Q: What does r²SCAN give for ScNi₄Pt (F-43m, #216)?
A: The sizes of spin moments (with spin-orbit coupling, Ni) is 0.49 μB, the sizes of spin moments (with spin-orbit coupling, Pt) is 0.15 μB and the net spin moment (with spin-orbit coupling) is 1.71 μB per formula unit.

Q: What does r²SCAN give for LaFeSb2 (Pmma)?
A: The sizes of spin moments (with spin-orbit coupling, Fe) is 3.02 μB.

Task: estimate the r²SCAN result for TaCrPt₂ (P4/mmm, #123).
Answer: sizes of spin moments (with spin-orbit coupling, Ta) 0.38 μB, sizes of spin moments (with spin-orbit coupling, Cr) 2.63 μB and net spin moment (with spin-orbit coupling) 2.30 μB per formula unit

Task: estimate the r2SCAN+rVV10 result for K3Sc3PaS8 (R-3m).
Answer: sizes of spin moments (with spin-orbit coupling, Pa) 0.74 μB and net spin moment (with spin-orbit coupling) 0.92 μB per formula unit

Q: What does r2SCAN+rVV10 give for Fr₂PaCl₆ (P-3m1, #164)?
A: The sizes of spin moments (with spin-orbit coupling, Pa) is 0.85 μB and the net spin moment (with spin-orbit coupling) is 0.94 μB per formula unit.

Q: What does r2SCAN+rVV10 give for CaTiBi₃ (Pbcm, #57)?
A: The sizes of spin moments (with spin-orbit coupling, Ti) is 0.42 μB.

Task: estimate the r²SCAN result for CmNbO₄ (P2/c, #13).
Answer: sizes of spin moments (with spin-orbit coupling, Cm) 6.26 μB

Task: estimate the r2SCAN+U result for Na₂CeNpBr₈ (P-1, #2).
Answer: sizes of spin moments (with spin-orbit coupling, Ce) 1.00 μB, sizes of spin moments (with spin-orbit coupling, Np) 3.63 μB and net spin moment (with spin-orbit coupling) 4.87 μB per formula unit

Task: estimate the r²SCAN result for MnPd₉Te₂ (P4/mmm, #123).
Answer: sizes of spin moments (with spin-orbit coupling, Mn) 4.24 μB and net spin moment (with spin-orbit coupling) 4.69 μB per formula unit

Q: What does r2SCAN+U give for Mg2MnPuO6 (R3)?
A: The sizes of spin moments (with spin-orbit coupling, Mn) is 2.80 μB, the sizes of spin moments (with spin-orbit coupling, Pu) is 3.32 μB and the net spin moment (with spin-orbit coupling) is 6.84 μB per formula unit.

Task: estimate the r2SCAN+U result for Rb₂PuCl₆ (Cmc2₁, #36).
Answer: sizes of spin moments (with spin-orbit coupling, Pu) 3.67 μB and net spin moment (with spin-orbit coupling) 3.86 μB per formula unit

Task: estimate the r²SCAN result for Ta₂Mn₃Ru (P6₃/mmc, #194).
Answer: sizes of spin moments (with spin-orbit coupling, Ta) 0.15 μB and sizes of spin moments (with spin-orbit coupling, Mn) 2.56 μB

Q: What does r²SCAN give for HfZr₂FeRh₂Al₃ (Amm2, #38)?
A: The sizes of spin moments (with spin-orbit coupling, Fe) is 1.99 μB.

Task: estimate the r2SCAN+rVV10 result for LiPbPuCl₆ (P-31c, #163).
Answer: sizes of spin moments (with spin-orbit coupling, Pu) 4.54 μB and net spin moment (with spin-orbit coupling) 4.85 μB per formula unit

Task: estimate the r²SCAN result for Li₄CrNbTe₂O₁₂ (P1, #1).
Answer: sizes of spin moments (with spin-orbit coupling, Cr) 2.38 μB and net spin moment (with spin-orbit coupling) 3.00 μB per formula unit

Q: What does r2SCAN+U give for RhNpO₄ (I4₁md, #109)?
A: The sizes of spin moments (with spin-orbit coupling, Np) is 1.75 μB and the net spin moment (with spin-orbit coupling) is 1.90 μB per formula unit.

Q: What does r²SCAN give for PbPtCrO₆ (P-31c, #163)?
A: The sizes of spin moments (with spin-orbit coupling, Cr) is 1.69 μB.

Task: estimate the r²SCAN result for Na2MnHfS4 (P2/m).
Answer: sizes of spin moments (with spin-orbit coupling, Mn) 4.36 μB

Task: estimate the r²SCAN result for MnPt6Ag (P4/mmm).
Answer: sizes of spin moments (with spin-orbit coupling, Mn) 4.03 μB

Q: What does r²SCAN give for YbRh(CO₃)₂ (P-1, #2)?
A: The sizes of spin moments (with spin-orbit coupling, Yb) is 0.40 μB, the sizes of spin moments (with spin-orbit coupling, Rh) is 1.14 μB and the net spin moment (with spin-orbit coupling) is 1.13 μB per formula unit.

Task: estimate the r2SCAN+U result for Ac₃Al₂CrO₉ (P-3m1, #164).
Answer: sizes of spin moments (with spin-orbit coupling, Cr) 2.39 μB

Task: estimate the r2SCAN+rVV10 result for AlCr₄Te₈ (F-43m, #216).
Answer: sizes of spin moments (with spin-orbit coupling, Cr) 3.11 μB, sizes of spin moments (with spin-orbit coupling, Te) 0.16 μB and net spin moment (with spin-orbit coupling) 11.47 μB per formula unit

Task: estimate the r2SCAN+U+rVV10 result for Tl₂AgCrBr₆ (P2₁/c, #14).
Answer: sizes of spin moments (with spin-orbit coupling, Cr) 2.96 μB

Task: estimate the r2SCAN+rVV10 result for Tl2NpI2Br4 (C2/m).
Answer: sizes of spin moments (with spin-orbit coupling, Np) 2.84 μB